When Ge$_{25}$Si$_{20}$In$_{11}$Se$_{44}$ glass is calculated with r2SCAN+rVV10 (remark: a learned potential made the glass), the mass density (ρ) is 4.503 g/cc, the Young's modulus of elasticity is 36.0 GPa, the mean coordination is 3.13, the avg. bond length is 2.479 Å and the E$_{form}$ is -0.211 eV per atom.
We ran r2SCAN+rVV10 on 72SiO$_2$–12.8P$_2$O$_5$–9.1B$_2$O$_3$–6.1ZrO$_2$ glass (mol%) (remark: a learned potential made the glass) and found that its mass density (ρ) is 2.390 g/cc, its Young's modulus of elasticity is 59.4 GPa, its average number of nearest neighbors per cation is 3.96, its avg. bond length is 1.603 Å and its E$_{form}$ is -2.78 eV per atom.
When 41.7ZnO–29.9GeO$_2$–21.4WO$_3$–7Ga$_2$O$_3$ glass (mol%) is calculated with r2SCAN+rVV10 (remark: a learned potential made the glass), the mass density (ρ) is 5.341 g/cc, the Young's modulus of elasticity is 64.1 GPa, the average number of nearest neighbors per cation is 4.46, the avg. bond length is 1.884 Å and the E$_{form}$ is -1.86 eV per atom.
We ran r²SCAN on amorphous Fe84B8P8 (remark: a learned potential made the glass) and found that its mass density (ρ) is 7.311 g/cc, its mean coordination is 12.3, its avg. bond length is 2.537 Å and its E$_{form}$ is 0.00194 eV per atom.